DFT results

crystal, space group, system, method, remark, result
BiLiO3, R-3c, -, PBEsol, -, formation energy from the elements -1.21 eV per atom
(0001) β-Sn3N4 surface, P63/m, film 5.2 angstroms in thickness, LDA, -, E_vac − E_CBM 5.93 eV
(100) ZnSiO3 surface, C2/m, film 11.8 angstroms in thickness, PBEsol, -, specific surface energy 1.73 J/m²
AlSb, P3m1, "neutral point defect v_Al, (0001)-oriented, in-plane biaxial strain of +1%, supercell size 36 atoms", SCAN, "doubtful: the moment doesn't fit the electron count, so bands are partly filled on this k-mesh", net spin magnetisation per cell 1.224 μB; max. atomic spin moment m_s 0.107 μB
(10-10) Sn2PbSSe2 surface, P-3m1, film 14.5 angstroms in thickness, PBEsol, -, E_vac − E_CBM 4.28 eV
(010) ZnBe3STeSe2 surface, Cm, film 11.4 angstroms in thickness, r2SCAN+D4, -, specific surface energy 0.84 J/m²
Bi4AsTe4Cl, C2/m, "atomically thin sheet, 1L nanosheet", PBE+D3, -, ionisation energy 4.85 eV
ordered CdCl1.5Br0.5, P3m1, "point defect S_Br, 1-in-4 replacement", r2SCAN+D3(BJ), -, net spin magnetisation per cell 1 μB; max. atomic spin moment m_s 0.549 μB
(100) ordered TiSi0.5Ge0.5 surface, Pmn21, film 3.7 angstroms in thickness, rSCAN, -, average DOS within approximately ±0.2 eV of the Fermi level 0.727 states/eV per atom
(11-20) ordered Sc0.5Al0.5N surface, P3m1, film 8.3 angstroms in thickness, HSE06, -, E_vac − E_CBM 1.83 eV
ReMo2TiS8, Pmm2, "neutral point defect v_S (next to 1 Mo and 2 Ti), 24-atom simulation cell", PBE+D3(BJ), -, average DOS within approximately ±0.4 eV of the Fermi level 0.378 states/eV per atom
CrF3, R-3c, -, CHGNet 0.3.0 (machine-learned potential), -, atomic volume 12.6 A^3/atom
HfTiS4, Pc, "(010) surface, 12.4 Å film", r²SCAN, -, specific surface energy 0.88 J/m²
Al2NP, R3m, -, PET-OMat-S (machine-learned potential), -, bulk modulus B 110 GPa
ordered Sn0.25Si0.75O2, C2/m, -, PBE, -, formation energy from the elements -2.28 eV per atom
(110) chalcopyrite GaCuSe2 surface, -, film 8.0 angstroms in thickness, CHGNet 0.3.0 (machine-learned potential), -, specific surface energy 0.23 J/m²